Compound  Symmetry  Case  Functional  Remark  Result
dissociative ionization of gaseous SnH$_2$Cl$_2$ into SnH$_2$Cl + Cl⁺ + 2 e⁻ by electron impact  -  -  PBE0-D3(BJ)//ωB97X-D3(BJ)  not checked against measurements  minimum energy thermochemically required for the reaction at 0 K 16.82 eV
InGaZnO$_4$ in the amorphous state  -  In atom (neighbours O at 2.08, 2.11, 2.20, 2.24, 2.25 and 2.41 Å; nearest metal Zn at 2.99 Å; 4.59 Å from the defect) at an O vacancy (charge +1; the missing O was bonded to 2 Ga and 1 Zn; nearest metals Ga at 1.7 Å, Zn at 1.9 Å, In at 2.8 Å, Ga at 2.8 Å and In at 3.4 Å)  r²SCAN  not checked against measurements; a learned potential made the glass; this method's Ga and In couplings were 30 to 70% too small in two measured radicals; the isotropic part lacks core polarization; this form is never the stable one in HSE06  isotropic ¹¹⁵In HFCC 120 MHz; weakest principal hyperfine coupling to the indium-115 nucleus 117 MHz; ¹¹⁵In hyperfine coupling tensor principal component (intermediate in magnitude) 117 MHz; ¹¹⁵In A-tensor principal value (largest by absolute value) 124 MHz
the aqueous cleavage of the Si-N bond of Si(NH2)3-NHSi(NH2)3 (a cluster model of silicon nitride) by acid hydrolysis with H3O⁺  -  3 further explicit waters, etchant at 1 mol/L, associative path  r2SCAN-D4/SMD//B3LYP-D4  this method missed its lab check; in ωB97M-V/SMD it lies below a neighboring minimum, so is no barrier from that side  Gibbs free energy of the second transition state (H transfer) relative to the separated reactants at 25 °C -51.7 kJ mol⁻¹; free energy of TS4 (2 hydrogen transfers) relative to the isolated reactants at 25 °C -51.3 kJ mol⁻¹; G$_{rel}$ (TS5, H transfer, 25 °C, zero at separated reactants) -46.4 kJ mol⁻¹
quartz (SiO$_2$)  P3$_2$21, no. 154  N replacing O next to the Cu interstitial, minimum-energy configuration at every charge state  HSE06  not checked against measurements  relaxation volume ΔV$_{rel}$ of the +1 charge state, Fermi energy at the valence band edge 12.4 Å3; relaxation volume for q = +1, E$_F$ at the CBM 29.3 Å3
Zr  P63/mmc  N trapped at a vacancy, N next to 5 Zr, including the vacancy's formation, N taken from N2 gas  PBEsol on rescaled r2SCAN geometries  not checked against measurements; a site further from the vacancy may bind it more  energy of solution ΔE$_{sol}$ (ZPE not included) -1.32 eV; ΔE$_{sol}$ (with r2SCAN ZPE correction) -1.31 eV
cobalt at the Σ7 twist grain boundary on the (0001) plane of hcp ruthenium  -  solute in place of Ru, solute density per area 2.26 nm⁻²  GGA-PBEsol  the functionals differ on the solute's moment  magnetic moment of the Co solute 0.64 μ_B
amorphous InGaZnO_x (In/Ga/Zn molar ratio 10/1/1)  -  O atom (bonded to 2 In and 1 Ga; 2.83 Å from the defect) at an O vacancy holding one H (charge +1; as H on metal; the missing O was bonded to 2 In and 1 Ga; nearest metals Ga at 2.0 Å, In at 2.4 Å, In at 2.7 Å, In at 3.1 Å and In at 3.3 Å)  r²SCAN  such values missed their lab check; a learned potential made the glass  ¹⁷O quadrupolar coupling constant C_Q 4.22 MHz; quadrupolar asymmetry parameter η$_Q$ 0.51
TiSi$_2$  Fddd, no. 70  Fe replacing Ti, a < b < c  PBEsol + defect scattering theory  not checked against measurements; it's magnetic in only some functionals  Tr(Δρ$_0$)/(3c) (c → 0) 26.6 μΩ cm per at.%
the aqueous cleavage of the Sn-O bond of Sn(OH)3-OIn(OH)2(H2O) (a cluster model of an oxide of In, Ga, Zn or Sn, such as IGZO or ITO) by HF with H3O⁺  -  3 further explicit waters, etchant at 1 mol/L, its parts already together, a path on which the metal first binds the new group  ωB97M-V/SMD//B3LYP-D4  this method missed its lab check; includes the metal's uptake of water; the metal may hold too few waters; forms with a further bridge, which can be much lower, were left out  ΔG of the reactant complex vs. separated reactants (25 °C) -148.1 kJ mol⁻¹; G$_{rel}$ of the 1st TS (forming Sn–F bond, 25 °C, zero at separated reactants) -127.9 kJ mol⁻¹; G$_{rel}$ of the intermediate after coordination of a new non-water ligand to the metal and before bond cleavage (25 °C, reference: separated reactants) -186.0 kJ mol⁻¹; Gibbs free energy of TS2 (Sn–O bond cleavage) relative to the separated reactants at 25 °C -131.9 kJ mol⁻¹; ΔG(separated reactants → product complex) at 25 °C -141.0 kJ mol⁻¹
rhombohedral LaAlO3  R-3c  vacancy of La, in its lowest form at each charge  HSE06  rough, as the host's stress is far from linear; the supercell may bias an open shell's anisotropy; not checked against measurements  strain derivative of the defect formation energy, dE_f/dε, for biaxial tension in the (001) plane, q = -1, E$_F$ at the VBM 18 meV/%; strain derivative of the defect formation energy for uniaxial stress along [100] (tensile strain positive), charge state -1, E$_F$ at the VBM, minimum over defect orientations -19 meV/%; maximum strain derivative of the defect formation energy over orientations, uniaxial tension along [100], charge state -1, Fermi level at the VBM 50 meV/%
ZrO$_2$ in the amorphous state  -  reaction Zr-O + NH3 → Zr-NH2 + H-O of one molecule with one Zr-O bond, attack on Zr bonded to 6 O, cleaving one typical 2.04 Å bond to O that links 3 Zr, at 106° and 142° to that bond  r2SCAN on r2SCAN+rVV10 geometries  the same calculation in r2SCAN+rVV10 missed its lab check on reaction energies; a learned potential made the glass; other bonds change too; the search is unsure in glasses with a metal; the molecule splits at another bond first; the attacked bond doesn't fully break  overall reaction energy from the free gas molecule and guest-free glass to the product (negative if downhill) 2.14 eV
one Pb atom on defect-free freestanding single-layer 1T-TiS$_2$  -  adsorption site, 48-atom periodic sheet  r2SCAN+rVV10  -  φ on the metal-atom side 4.79 eV
bare Mo(110)  -  surface Mo atom (bonded to 10 Mo, and to F and C of the adsorbate; level with the adsorbate-free surface's top heavy atom) beside intact adsorbed hexafluorobutadiene, coverage 0.89 per nm²  r2SCAN ΔSCF on r2SCAN+rVV10 geometries  its lab check passed, but had no case like this; at best metastable, as a reacted form is lower  Mo 3d5/2 BE (vs. E$_F$, one-point calibration to experiment) 227.83 eV; Mo 3d5/2 binding energy shift relative to the substrate peak -0.07 eV; Mo 3d5/2 initial-state shift vs. the substrate line 0.10 eV; final-state component of the Mo 3d5/2 CLS (referenced to the substrate line) -0.17 eV
gas-phase dissociation AsH2(OtBu) → AsH(OtBu) + H  -  -  CCSD(T)//ωB97X-D3(BJ)  not checked against measurements  bond strength (BDE, 0 K) 2.91 eV
the gas-phase dissociative ionization e⁻ + InH2(PH3) → InH(PH3) + H⁺ + 2 e⁻  -  -  B2GP-PLYP-D3(BJ)//ωB97X-D3(BJ)  not checked against measurements  minimum energy thermochemically required for the reaction at 0 K 15.03 eV
amorphous MoO$_3$ with 4.1 × 10¹⁴ OH/cm² (model of Mo native oxide)  -  reaction Ru(EtCp)(NC4H4) → RuC11H13N(H)* (in which the surface's O-H bond parts, with what it took from the surface in brackets; Ru(EtCp)(NC4H4) = (ethylcyclopentadienyl)(pyrrolyl)ruthenium), 1.46 nm² of surface per supercell  HSE06-D3(BJ)//r2SCAN+rVV10  not checked against measurements; its electronic state is in doubt; one patch of a glass that a learned potential made  ΔE, separated reactants → adsorbed products -1.73 eV